| Compound | Case | Functional | sum of IAO charges on the outer-shell water molecules [e] |
|---|---|---|---|
| [Ba(OH)(H2O)6]+ in aqueous media | capped trigonal prismatic, singlet | ωB97M-V/SMD//B3LYP-D4 with 12 explicit outer waters | 0.11 |
| Ru(C2O4)3³⁻ (aq) | octahedral, doublet, ligand bound by 6 carboxyl O; ligand, in any protonation state: oxalate | ωB97M-V/SMD//B3LYP-D4 with 12 explicit outer waters | -0.57 |